Calculated properties

crystal & space group & functional & formation energy [eV atom⁻¹] & measured \\
\hline
Th$_{2}$RhIrP$_{2}$ & Imm2, no. 44 & r2SCAN & -1.42 & - \\
CsHgSb & P6$_{3}$/mmc, no. 194 & optB86b-vdW & -0.41 & - \\
Hf$_{2}$TiPb & I4/mmm, no. 139 & r2SCAN & -0.10 & - \\
ThSiTe & P4/nmm, no. 129 & r2SCAN & -0.98 & - \\
TaCN$_{3}$ & R$\bar{3}$c, no. 167 & HSE06 & -0.32 & - \\
perovskite sodium antimonate & - & r2SCAN & -1.74 & - \\
SrHgSn$_{2}$O$_{6}$ & Pmc2$_{1}$, no. 26 & r2SCAN & -1.83 & - \\
Hf$_{2}$Cl$_{7}$ & C2, no. 5 & r2SCAN+rVV10 & -2.08 & - \\
MgNi$_{3}$In$_{2}$ & P6/mmm, no. 191 & r2SCAN & -0.16 & - \\
LiCuH$_{3}$ & Pm$\bar{3}$m, no. 221 & r2SCAN & -0.10 & - \\
LaIr3Ga2 & P6/mmm & r2SCAN & -0.75 & - \\
Li2Rh & P6/mmm & PBEsol & -0.09 & - \\
YScS$_{2}$ & R$\bar{3}$m, no. 166 & r2SCAN & -2.18 & - \\
Sc$_{2}$Sn$_{7}$ & Immm, no. 71 & r2SCAN & -0.26 & - \\
BaAuH & P-6m2 & r2SCAN+rVV10 & -0.49 & - \\
Sn$_{3}$SeS$_{2}$ & P2$_{1}$, no. 4 & HSE06 & -0.41 & - \\
ZrRh & Cmcm, no. 63 & r2SCAN & -0.85 & - \\
Ge$_{2}$Sb$_{2}$Te$_{5}$ (GST-225) & Cm, no. 8 & r2SCAN+D4 & -0.08 & Ge2Sb2Te5 (layered tetradymite-like, P-3m1): formation enthalpy -96.16 kJ/mol, or -0.1107 eV/atom (298 K, silver-saturated, extrapolated from 455-505 K, EMF of galvanic cells) \\
NaBa2(BO3)F2 & P-421m & r2SCAN & -3.14 & - \\
AgBiSCl2 & Cmcm & r2SCAN & -0.76 & - \\
CoMoN$_{2}$ & R3m, no. 160 & r2SCAN & -0.31 & - \\
LuMgRhPt & F$\bar{4}$3m, no. 216 & PBEsol & -0.86 & - \\
Sc$_{2}$ZrAlC$_{2}$ & P6$_{3}$/mmc, no. 194 & PBEsol & -0.61 & - \\
NaTiO(AsO$_{4}$) & Cc, no. 9 & r2SCAN & -2.32 & - \\
Bi2MgTe4 & R-3m & r2SCAN+rVV10 & -0.48 & - \\
In$_{2}$HfS$_{5}$ & P$\bar{3}$m1, no. 164 & r2SCAN+rVV10 & -1.11 & - \\
B2 VRu & Pm-3m & PBE & -0.23 & - \\
KHoTi$_{2}$O$_{6}$ & Pmc2$_{1}$, no. 26 & r2SCAN & -3.33 & - \\
LiScIrSn & F$\bar{4}$3m, no. 216 & r2SCAN & -0.78 & - \\
Ba$_{2}$SrSi & P4/nmm, no. 129 & r2SCAN & -0.31 & - \\
BaB$_{8}$O$_{6}$ & C2/m, no. 12 & r2SCAN & -1.72 & - \\
ZnAl2 & P-3m1 & r2SCAN & 0.02 & - \\